Mo3 Ti4 (10-11) (R-3m) (11.3 Å thick film) was studied in WC, where its density of electronic states g(E) within roughly 0.2 eV on either side of the Fermi level equals 1.534 states/eV per atom. Within HISS, In1 S1 Sc2 (11-20) (R-3m) (3.5 Å thick film) is found to have a density of electronic states g(E) within roughly 0.2 eV on either side of the Fermi level of 0.544 states/eV per atom. Co1 V11 (0 0 1) (Immm) (6.1 Å thick film) was studied in HSE06 hybrid DFT, where its density of electronic states g(E) within roughly 0.2 eV on either side of the Fermi level equals 1.007 states/eV per atom. C2 Hf3 Sn2 Zr1 (11-20) (P3m1) (8.3 Å thick film) was studied in vdW-DF2, where its density of electronic states g(E) within roughly 0.2 eV on either side of the Fermi level equals 0.544 states/eV per atom. The (111) surface of Cu3Ge (Pm-3m) (14.8 Å film) was studied in r2SCAN+SOC, where its density of electronic states g(E) within roughly 0.2 eV on either side of the Fermi level equals 0.312 states/eV per atom. Within HSEsol, Ca1 Cu1 Mg1 (1 0 0) (Pbcm) (11.4 Å thick film) (remark: doubtful) is found to have a density of electronic states g(E) within roughly 0.2 eV on either side of the Fermi level of 0.437 states/eV per atom. Al1 Ga1 Pt1 Sc1 (Cmc21) was studied in r2SCAN-L, where its density of electronic states g(E) within roughly 0.2 eV on either side of the Fermi level equals 0.390 states/eV per atom. A sheet of ZrNiBi (Cmcm) (1 layer) was studied in rVV10, where its density of electronic states g(E) within roughly 0.2 eV on either side of the Fermi level equals 0.645 states/eV per atom. Within DFT (PBEsol), Au1 Pd2 Pt1 (11-20) (C2/m) (4.2 Å thick film) is found to have a density of electronic states g(E) within roughly 0.2 eV on either side of the Fermi level of 2.123 states/eV per atom. Within r2SCAN meta-GGA, Al2 Cu1 Pd6 (0 0 1) (Fmmm) (12.1 Å thick film) is found to have a density of electronic states g(E) within roughly 0.2 eV on either side of the Fermi level of 0.282 states/eV per atom. Within r2SCAN meta-GGA, the (100) surface of SrAgZnSi2 (I-4m2) (4.3 Å film) (remark: doubtful) is found to have a density of electronic states g(E) within roughly 0.2 eV on either side of the Fermi level of 0.321 states/eV per atom. Hf2 Rh1 Ru1 (1 1 0) (P4/mmm) (9.1 Å thick film) was studied in r2SCAN meta-GGA, where its density of electronic states g(E) within roughly 0.2 eV on either side of the Fermi level equals 0.426 states/eV per atom.